First-principles data

## Zr2CuAs (P21/m)
r²SCAN results
formation energy: -0.81 eV per atom

## telluropalladinite (Pd₉Te₄)
r²SCAN results
formation energy: -0.32 eV per atom

## Zr₃TiZn₄ (P4/mmm)
r²SCAN results
formation energy: -0.29 eV per atom

## YNiC₂ (Amm2)
r²SCAN results
formation energy: -0.44 eV per atom

## HoPtBi (F4̄3m)
r²SCAN results
formation energy: -1.18 eV per atom

## Ca3LaTe4 (Pm-3m)
r²SCAN results
formation energy: -1.87 eV per atom

## Li₃Cr₂VO₆ (C2/m)
r2SCAN+U results
formation energy: -2.43 eV per atom

## BiAsS₃ (P2₁/c)
HSE06+D3 results
formation energy: -0.26 eV per atom

## Ni2AlSi3 (P-4m2)
r²SCAN results
formation energy: -0.48 eV per atom

## Ge₅Te₄Se (I4/mmm)
r2SCAN+rVV10 results
formation energy: -0.03 eV per atom

## PdPS (Pbcn)
r2SCAN+rVV10 results
formation energy: -0.51 eV per atom

## Tm₂CoIn₈ (P4/mmm)
r²SCAN results
formation energy: -0.35 eV per atom

## La₅Ni₆ (Cmmm)
r²SCAN results
formation energy: -0.26 eV per atom

## Mg₂PbGeP₄ (I4̄)
r²SCAN results
formation energy: -0.30 eV per atom

## Na3Lu(PO4)2 (Pnnm)
r2SCAN0 results
formation energy: -2.80 eV per atom

## Al₅As₃Se₃ (Pmm2)
r²SCAN results
formation energy: -0.79 eV per atom